| formula | symmetry | functional | result |
|---|---|---|---|
| ordered Sc₀.₄In₀.₄Al₀.₂N | Imm2 | PBE | a 3.192 Å; b lattice parameter 4.556 Å; c lattice constant 15.95 Å; mass per unit volume 5.964 g cm⁻³; average distance from each atom to its closest neighbor 2.206 Å; mean nearest-neighbour (NN) distance of scandium for a coordination number of 6 2.250 Å |
| ordered Sn₀.₅Ge₀.₅ | F-43m | r²SCAN | cell volume per atom 28.8 Å³ per atom |